{"compound": "amorphous multicomponent oxide with In, Ga and Zn cations in a mole ratio of 1:2:1", "system": "Ga atom (bonded to 5 O; 2.47 Å from the defect) at interstitial H (charge -1; as a hydroxyl; nearest metals Ga at 2.5 Å, Ga at 2.6 Å, Ga at 2.6 Å, Ga at 2.6 Å and In at 2.6 Å)", "method": "r2SCAN meta-GGA", "remark": "not checked against measurements; a learned potential made the glass; metals trap two of the electrons, and in HSE06 such forms are almost never as stable as charge +1; without the cell's charged background, about 0.2 eV higher per unit of positive charge; with the core hole its sign may differ", "initial-state Ga 1s binding-energy shift (relative to its element's mean in the defect-free film) [eV]": -0.23, "initial-state Ga 1s binding-energy shift (relative to the same atom without the defect) [eV]": -0.03}
{"compound": "thermal ALD of Ru on Ru(0001) using Ru(MeCp)2 followed by H2O", "system": "doses: 10 Pa for 2 s then 100 Pa for 10 s, with 5 s purges", "method": "a mean-field microkinetic model on rev-vdW-DF2 (worse than guessing on published processes)", "remark": "this model missed its lab check; the model has no sink for the precursor's carbon, so any that stays limits growth; no growth of Ru, with solid C favoured; that may be false, as this functional puts deposition too far uphill", "net Ru growth per cycle (100 °C) [atoms/nm²]": 0.00, "net Ru growth per cycle (200 °C) [atoms/nm²]": 0.00, "net Ru growth per cycle (300 °C) [atoms/nm²]": 0.00}
{"compound": "Ca/W co-substituted ZrO2 (monoclinic, P21/c) with cation fractions of 6.25% and 6.25%, respectively", "system": "fully relaxed, single Zr28Ca2W2O64 SQS", "method": "r2SCAN+rVV10", "monoclinic angle [degrees]": 99.0, "volume per cation site [Å³]": 35.01}
{"compound": "sapphire (Al2O3)", "system": "sulfur at the oxygen position, μ_tot(q = +2) = 0 μB, μ_tot(q = +1) = 1 μB", "method": "HSE06 hybrid DFT", "remark": "one charge is never the lowest (negative U); a lower electronic state was found; one vibration describes it poorly; such values missed their lab check", "Huang Rhys factor (charge +2, from the geometry of charge +1)": 29, "effective phonon energy (charge +2, along the +2/+1 configuration coordinate) [meV]": 76, "Huang Rhys factor (charge +1, from the geometry of charge +2)": 83, "effective phonon energy (charge +1, along the +2/+1 configuration coordinate) [meV]": 38, "emission width at 0 K (electron capture at charge +2) [eV]": 0.95}
{"compound": "hydroxylated m-ZrO2(-111) with 4.5 × 10¹⁴ bridging OH/cm²", "system": "reaction Ru(PhEt)(Et-chd) → Ru(PhEt)* + Et-chd (Ru(PhEt)(Et-chd) = (1-ethyl-1,4-cyclohexadiene)(ethylbenzene)ruthenium), at a gas pressure of 10 Pa, in a 1.33 nm² simulation cell", "method": "transition-state theory on r2SCAN+rVV10", "remark": "this method missed its lab check on sticking probabilities; a lower path may exist; a structure isn't fully relaxed; with estimated vibrations", "Arrhenius activation energy of the reaction from the adsorbed state (250 °C) [eV]": 2.22, "log10 of the prefactor of the reaction from the adsorbed state in s⁻¹ (250 °C)": 12.9, "log10 of the rate constant of the reaction from the adsorbed state in s⁻¹ (250 °C)": -8.6, "log10 of the reverse rate constant in s⁻¹ (250 °C)": -1.0, "log10 of the reaction probability per collision (250 °C)": -17.0}
{"compound": "CH2CHCO* → CHCHCO* + H* on Rh(111)", "method": "optB88-vdW//rev-vdW-DF2", "remark": "not checked against measurements", "reaction energy (each species adsorbed separately) [eV]": 0.09}
{"compound": "Ta", "space_group": "No. 229", "system": "Ni in solid solution", "method": "r2SCAN meta-GGA", "remark": "this method missed its lab check on differences between solutes", "equilibrium activation energy of diffusion by vacancies, from its most stable site [eV]": 4.21}
{"compound": "an isolated pair of neutral H and Al atoms", "system": "lowest electronic state found, head-on collision, by centre-of-mass energy", "method": "scalar-relativistic MP2", "remark": "not checked against measurements", "distance of closest approach (at 1 eV) [Å]": 1.079, "distance of closest approach (at 3 eV) [Å]": 1.001, "distance of closest approach (at 10 eV) [Å]": 0.839, "distance of closest approach (at 30 eV) [Å]": 0.622, "distance of closest approach (at 100 eV) [Å]": 0.3641, "distance of closest approach (at 300 eV) [Å]": 0.212}
{"compound": "CH3F adsorbed on a bare anatase TiO2(101) slab", "system": "adsorbed as the whole molecule, 0.86 per square nanometre", "method": "r2SCAN+rVV10", "deformation energy of the surface [eV]": 0.07, "deformation energy of the adsorbate [eV]": 0.02, "interaction energy of the deformed adsorbate and surface [eV]": -0.77, "nonlocal dispersion term of the adsorption energy [eV]": -0.16, "zero-point energy change on adsorption [eV]": 0.05, "highest harmonic wavenumber of the adsorbate [cm-1]": 3167}
{"compound": "wurtzite AlN with Gd on 25% of the cation sites", "system": "stress-free, one quasi-random Al36Gd12N48 cell", "method": "r2SCAN+rVV10", "remark": "this method missed its lab check", "optical permittivity perpendicular to c": 5.16, "optical permittivity along c": 5.22}
{"compound": "aqueous cleavage of the B-O bond of [B(OH)3-OSiH3]⁻ (a cluster model of borosilicate glass) by water (helped by H3PO4)", "system": "extra explicit H2O: 3, etchant: 1 mol/L, mechanism: dissociative", "method": "ωB97M-V/SMD//B3LYP-D4", "remark": "this method missed its lab check", "electronic energy of the reactant complex relative to the separated reactants [kJ/mol]": -84.8, "electronic energy of the first transition state relative to the separated reactants (B-O breaks and 2 H transfers) [kJ/mol]": -52.0, "electronic energy of the intermediate relative to the separated reactants (with the bond broken and nothing in its place) [kJ/mol]": -96.9, "electronic energy of the second transition state relative to the separated reactants (B-O forms) [kJ/mol]": -64.6, "electronic energy of the product complex relative to the separated reactants [kJ/mol]": -69.8}
{"compound": "the Σ13 (431)[-111] symmetric tilt grain boundary in fluorite NiSi2", "method": "r2SCAN meta-GGA", "remark": "not checked against measurements", "grain boundary energy [J/m²]": 0.985, "excess volume per area [Å]": 0.37}